Computed values

GdPtHgMg (F-43m), on the lattice of GdPtHgCd / DFT (r2SCAN) / calculated band gap 0.00 eV